Crystal	Space group	Theory	Atomic volume [Å3/atom]
SrYCd4	I-4m2	r²SCAN	28.3
CsK2Ac3Te6	C2/m	PET-MAD-S 1.6 (machine-learned potential)	42.5